DFT results

With r²SCAN, we obtain for the ordered TiGe$_{1.5}$Si$_{0.5}$ (001) surface [Pmma] (terminated by Ge over Ti, pattern: 2 of 2 that end so) a direction-averaged surface stress (tensile positive) of 2.0 N/m.

Calculations on the (001) surface of HfVSi [P4/nmm] (ending in Hf over Si) with r²SCAN yield a direction-averaged surface stress (tensile positive) of -1.2 N/m.

With r²SCAN, we obtain for the (001) surface of Ba2Ge [Pnma] (ending in Ba over Ge) a direction-averaged surface stress (tensile positive) of 0.3 N/m.

Calculations on the (001) surface of PaC2 [I4/mmm] (ending in C over Pa) with r²SCAN yield a direction-averaged surface stress (tensile positive) of 3.1 N/m.

With r²SCAN, we obtain for the (001) surface of TiGe [Pnma] (ending in Ti over Ge) a direction-averaged surface stress (tensile positive) of 1.8 N/m.

Calculations on the YPd$_2$O$_4$ (001) surface [I4$_1$/a] (terminated by a half layer of Pd over 2 O) with r²SCAN yield a direction-averaged surface stress (tensile positive) of -0.7 N/m.

Calculations on the Sc$_3$C (0001) surface [R$\bar{3}$m] (terminated by a half layer of C over Sc) with r²SCAN yield a direction-averaged surface stress (tensile positive) of -0.2 N/m.

With r²SCAN, we obtain for the rutile-type TaO$_2$ (001) surface (terminated by a half layer of TaO$_2$ over TaO$_2$) a direction-averaged surface stress (tensile positive) of 2.2 N/m.